r2SCAN+U gives triclinic Ca3 Mn3 O24 Sr5 Ti5 (P1, triclinic) an average QTAIM atomic volume of Sr of 14.9 Å^3, an average QTAIM atomic volume of Ca of 11.6 Å^3, an average QTAIM atomic volume of Mn of 6.6 Å^3, an average QTAIM atomic volume of Ti of 6.6 Å^3 and an average QTAIM atomic volume of O of 12.1 Å^3. DFT-r2SCAN gives monoclinic Au2 Ga4 Y3 (C2/m, monoclinic) a per-atom electron population of the occupied Y(4d) states of 2.1, a normalized first moment of the occupied Y 4d projected density of states about EF of -2.73 eV, a per-atom electron population of the occupied Au(5d) states of 9.5, a normalized first moment of the occupied Au 5d projected density of states about EF of -5.36 eV, a per-atom electron population of the occupied Ga(4s) states of 1.1 and a normalized first moment of the occupied Ga 4s projected density of states about EF of -6.98 eV. DFT-r2SCAN gives GdFeSi (P4/nmm) a L* (CIELAB colour) of 73, a redness (a*) of 1, a b* coordinate in CIELAB colour space of 3 and a chroma in the CIE L*a*b* colour space of 4. DFT-r2SCAN gives monoclinic P3 Pd2 Zr2 (C2/m, monoclinic) a second-order elastic constant C46 of -4.5 GPa. DFT-r2SCAN gives trigonal Ir1 La1 Sr2 (P3m1, trigonal) an E_form of -0.35 eV/atom. r2SCAN+rVV10 gives orthorhombic Ag1 Nd1 S1 Se2 Sr1 (Cmcm, orthorhombic) an effective electron mass in the a direction of 0.41 m0, an electron effective mass along the b axis of 0.87 m0 and an electron effective mass along the c axis of 1.1 m0. DFT-r2SCAN gives monoclinic La2 S6 Ti1 V1 (P2_1/c, monoclinic) a mean Bader charge on lanthanum atoms of 1.95 e, a mean Bader charge on titanium atoms of 1.86 e, a mean Bader charge on vanadium atoms of 1.39 e and a mean Bader charge on sulfur atoms of -1.19 e. DFT-r2SCAN gives Sr2MgAg7 (P-4m2) an absorptive part of the interband relative permittivity at 3 eV of 2.9 and an absorptive part of the interband relative permittivity at 5 eV of 3.5.